First-principles data

low-density amorphous InGaZnO₄ (5.53 g/cm³), O atom (neighbours Ga at 1.86 Å (which has 4 O), Zn at 1.86 Å (4 O), Ga at 1.90 Å (4 O)), non-defective cell, melt-quench realization 6, spectrum broadened by 1 eV, photon energies calibrated using the experimental ZnO peak by r2SCAN with a full core hole (remark: not checked against measurements; a learned potential made the glass) -> O K-edge XAS peak cross-section (1st of 4 peaks) 0.89 Mb, O K-edge absorption cross section at the 2nd of 4 peaks 1.27 Mb, absolute height of the 3rd of 4 oxygen K-edge absorption peaks 0.37 Mb, photoabsorption cross-section σ at O K-edge peak 4 of 4 0.39 Mb